SCAN run on NbZr₂Hf₄N₇ (space group C2/m) (remark: doubtful: it includes the strain energy of another functional's geometry) finished: formation energy = -1.86 eV atom⁻¹
PBEsol run on Ni3WO6 (space group R3) finished: formation energy = -1.28 eV atom⁻¹
r2SCAN run on Mg4As2BrCl (space group P2/m) (remark: doubtful: it includes the strain energy of another functional's geometry) finished: formation energy = -1.11 eV atom⁻¹
r2SCAN+D3(BJ) run on MgSnO₂ (space group P4mm) finished: formation energy = -1.92 eV atom⁻¹
PBEsol run on CoPdTe₂Se₂ (space group P2/m) finished: formation energy = -0.32 eV atom⁻¹
LDA run on Ga₂InScO₆ (space group R3) (remark: doubtful: it includes the strain energy of another functional's geometry) finished: formation energy = -2.46 eV atom⁻¹
PW91 run on nickeline (NiAs) (space group P63/mmc) finished: formation energy = -0.20 eV atom⁻¹ [expt.: formation enthalpy -73.291 kJ/mol (single crystal, 298.15 K)]
PBE run on Pb₅STe₄ (space group I4/mmm) finished: formation energy = -0.41 eV atom⁻¹
LDA run on Ca₃CS (space group Pm-3m) finished: formation energy = -0.70 eV atom⁻¹
PET-OMat-S (machine-learned potential) run on Mn3Fe3GaBi (space group P-6m2) finished: formation energy = 0.21 eV atom⁻¹
SevenNet-l3i5 (machine-learned potential) run on Al₂LuScO₆ (space group P2₁/c) finished: formation energy = -3.12 eV atom⁻¹
WC run on SnTaS₂ (space group P6₃/mmc) (remark: doubtful: it includes the strain energy of another functional's geometry) finished: formation energy = -0.95 eV atom⁻¹
r2SCAN run on HfZr₂CN₂ (space group P3m1) finished: formation energy = -1.74 eV atom⁻¹
SevenNet-0 (machine-learned potential) run on SnZrGe₂O₈ (space group Cmmm) finished: formation energy = -2.02 eV atom⁻¹
PBE+U run on ZrFeTlF₇ (space group Cmcm) finished: formation energy = -3.28 eV atom⁻¹
MACE-MPA-0 (machine-learned potential) run on Nb₃Ta₂N₅ (space group Immm) finished: formation energy = -0.94 eV atom⁻¹
PBE run on HfNb3N4 (space group Imm2) finished: formation energy = -1.36 eV atom⁻¹
PW91 run on AlPtTa₃Nb₃ (space group R3) finished: formation energy = -0.29 eV atom⁻¹
MS2 run on Zn6SeSTe4 (space group C222) (remark: doubtful: it includes the strain energy of another functional's geometry) finished: formation energy = -0.48 eV atom⁻¹
vdW-DF2 run on Ga₅P₃As₂ (space group R3m) (remark: doubtful: it includes the strain energy of another functional's geometry) finished: formation energy = -0.33 eV atom⁻¹
PBE run on V₂TiNbO₈ (space group Pm) finished: formation energy = -2.62 eV atom⁻¹
r2SCAN run on Mo₃TaS₆Se₂ (space group Pm) (remark: doubtful: it includes the strain energy of another functional's geometry) finished: formation energy = -0.97 eV atom⁻¹
rev-vdW-DF2 run on Ca₂Cs₂Cl₅Br (space group Cmmm) finished: formation energy = -2.48 eV atom⁻¹
LDA run on GaIn₃Cu₄O₈ (space group C2/m) finished: formation energy = -1.33 eV atom⁻¹
MS2 run on A15 GaNb₃ (space group Pm-3n) finished: formation energy = -0.22 eV atom⁻¹
MACE-MPA-0 (machine-learned potential) run on CdPb₆Se₇ (space group R-3m) finished: formation energy = -0.56 eV atom⁻¹
PBE run on Al₂YLaO₆ (space group R32) finished: formation energy = -3.30 eV atom⁻¹
PBEsol run on CuAlC2O6 (space group R-3) finished: formation energy = -1.61 eV atom⁻¹
PBEsol run on Cu₃Co₅ (space group Fmm2) finished: formation energy = 0.15 eV atom⁻¹
PBE run on Mo₂Ti₄CN (space group P-3m1) finished: formation energy = -0.61 eV atom⁻¹
PBE run on PbCdSe2 (space group Pmn21) finished: formation energy = -0.51 eV atom⁻¹
PET-MAD-S 1.6 (machine-learned potential) run on K5NaSe3 (space group P-62m) finished: formation energy = -1.14 eV atom⁻¹